Computed values

Task: estimate the r2SCAN meta-GGA result for an O atom (bonded to 3 In and 1 Ga; 3.89 Å from the defect) at interstitial H (charge +1; as a hydroxyl; nearest metals Zn at 2.3 Å, Ga at 2.4 Å, Zn at 2.4 Å, In at 2.6 Å and Zn at 2.7 Å) in a-InGaZnO4 (cooling rate 3 K/ps) (remark: not checked against measurements; a learned potential made the glass; without the cell's charged background, about 0.2 eV higher per unit of positive charge; with the core hole its sign may differ).
Answer: initial-state O 1s binding-energy shift (relative to its element's mean in the defect-free film) 0.28 eV and initial-state O 1s binding-energy shift (relative to the same atom without the defect) 0.23 eV